Task: estimate the RPA@r²SCAN result for Ta2V3Mo in R-3m.
Answer: energy of mixing from TaV2 and TaMo2 in the Fd-3m structure -91.55 meV/atom